First-principles data

compound, space group, system, method, electron effective mass m* [m_0]
MgCu₂SiS₄, "Pmn2₁, No. 31", (001) plane strained biaxially by -0.5%, DFT (PBEsol), 0.23